Calculated properties

1. CsTlTiF6 (P3m1): WC (remark: doubtful: it includes the strain energy of another functional's geometry) alloy formation enthalpy from the P-3m1 parent compounds Tl2TiF6 and Cs2TiF6 3.323 meV per atom